Q: What does PBE+D3(BJ) give for the (010) surface of Ga2Al3Sb5 (Cm) (4.4 Å film) (remark: doubtful: it includes the strain energy of another functional's geometry)?
A: The surface energy σ is 0.60 J m-2.

Task: estimate the PBE+U result for a (001)-oriented surface of vanadium dioxide(R) (5.7 Å film).
Answer: max. atomic spin moment ms 1.052 μ_B

Task: estimate the GGA-PBE result for GaAlNAs (P3m1, #156).
Answer: unit cell dimension a 3.609 angstrom and unit-cell edge length c 18.01 angstrom

Task: estimate the GGA-PBEsol result for the (10-10) surface of Cr2GaC MAX phase (P63/mmc) (4.9 Å film).
Answer: surface energy σ 2.79 J m-2

Task: estimate the WC result for a neutral C vacancy (4-fold site) in InAl3C3 (P-6m2) (28-atom cell, from the pure elements) (remark: doubtful: it includes the strain energy of another functional's geometry).
Answer: ΔEf -1.23 eV

Task: estimate the SevenNet-0 (machine-learned potential) result for neutral Sc(Y) (site 3 of 3) in Y3Sc2GaN6 (P3m1, #156) (36-atom cell, from the pure elements).
Answer: ΔEf -0.55 eV

Task: estimate the GGA-PBEsol result for ordered Sn0.25Si0.25Ge0.5 (Cm, #8).
Answer: volume per atom 26.1 A^3/atom

Q: What does PBEsol+D3(BJ) give for a two-dimensional crystal of ordered Mg0.5Zn0.5Cl2 (P2/m, #10) (1 layer)?
A: The electron affinity is 3.35 eV.